Computed values

compound & case & functional & remark & log10 k_f(200 °C) in s⁻¹ & log10 k_f(300 °C) in s⁻¹ & log10 k_f(400 °C) in s⁻¹ & base-10 logarithm of the reaction probability per incident gas molecule at 300 °C, if not blocked by the layer \\
\hline
reaction Si3H8* → SiH3SiH2* + SiH3* on Si-terminated CoSi2(111) precovered with 3.4 acac per nm² & 1.49 nm² cell, acac: acetylacetonate & harmonic transition-state theory on r2SCAN+rVV10//rev-vdW-DF2 & the same calculation in rev-vdW-DF2 missed its lab check on clean surfaces' barriers; the layer has a lower arrangement that the search missed; the barrier may be too low, as DFT didn't follow the whole path & 0.9 & 2.7 & 4.0 & -11.0 \\